DFT results

ordered Si0.5Ge0.5 [No. 166]
functional: HSE06@PBE
computed band gap E_g: 1.0 eV
expt.: Si0.5Ge0.5 (alloy, amorphous): optical gap 1.45 eV (film, hydrogenated a-Si,Ge:H, about 50 at.% Ge, glow discharge, Tauc plot)

Ba2CuTe3 [No. 174], at 4 GPa
functional: DFT-PBEsol
volume per atom: 41 Å³ per atom

1T-platinum ditelluride, +2% uniaxial strain along [0001]
functional: rev-vdW-DF2
minimum optical phonon frequency ω_min at the Γ point (imaginary modes negative): 102.3 1/cm

AuCu3-type YIn3 [Pm-3m]
functional: rSCAN
remark: doubtful: it includes the strain energy of another functional's geometry
ΔE_f: -0.5 eV/atom

CdZn2S3 [No. 156], +3% uniaxial strain along [11-20]
functional: DFT-PBE
total energy per atom referenced to zero strain: 3.776 meV atom⁻¹
uniaxial stress σ (positive in tension): 1.953 GPa

ZnAuInO4 [R3m]
functional: PBE+D3
remark: doubtful: it includes the strain energy of another functional's geometry
ΔE_f: -0.8 eV/atom

Ca3Sn2O7 [No. 63]
functional: MACE-MPA-0 (machine-learned potential)
volume per atom: 14 Å³ per atom

Mn3IrC [No. 115], on the lattice of Mn3IrN
functional: DFT-PBE
computed band gap E_g: 0.0 eV